DFT results

Ba3Pd6P3Sb2As in Cm by DFT (PBEsol) -> mean distance from As to its 5 nearest neighbours 2.578 Å, mean distance from Sb to its 5 nearest neighbours 2.711 Å